DFT results

At the a study of an altermagnet's splitting in HSE06 (with r2SCAN+rVV10's k-mesh correction) level, CuCl<sub>2</sub> (Cc, monoclinic) shows a HSE06-calculated average altermagnetic (AM) splitting of opposite-spin bands of 0.092 eV.
According to optB88-vdW, defect chalcopyrite ZnIn<sub>2</sub>Te<sub>4</sub> has a formation energy of -0.4 eV/atom.
According to r2SCAN+U, Cs4NiO5 (P-1) has a volumetric mass density of 4.48 g/cm3 and a formation energy with respect to competing phases of 30 meV atom⁻¹.
According to r2SCAN, Na<sub>2</sub>SiSe<sub>3</sub> (P-1, triclinic) has a formation energy of -0.9 eV/atom.